DFT results

## Si(111) with one Si-Cl bond per outermost atom, of which 7.8 per nm² are converted to Si-F, recoil ejection of SiF from the surface, single 7.584 eV recoil event, entire SiF fragment knocked perpendicularly away from the surface, initially held by 3 Si–Si bonds with its Si atom 1.61 Å lower than the highest atom, lateral cell area 1.15 nm², 0 K
r2SCAN molecular dynamics results
change in potential energy ΔU at t = 118.43 fs: 6.23 eV